First-principles data

orthorhombic O3PbZr [Pnma] by MACE-MPA-0 (machine-learned potential) (remark: doubtful) => formation energy -2.6 eV/atom